crystal, space group, method, result
BaCaGe2O6, "Fm-3m, No. 225", MACE-MPA-0 (machine-learned potential), Hill shear modulus 112.4 GPa; E_VRH 275.5 GPa; elastic modulus C11 265.9 GPa; elastic modulus C12 118.2 GPa; elastic modulus C44 148.9 GPa; Voigt-Reuss-Hill Poisson ratio ν_VRH 0.226
RuRh3, "P-6m2, No. 187", SevenNet-0 (machine-learned potential), Hill shear modulus 54.16 GPa; E_VRH 151.8 GPa; elastic modulus C11 323.9 GPa; elastic modulus C12 219.7 GPa; elastic modulus C13 214.8 GPa; elastic modulus C33 358.9 GPa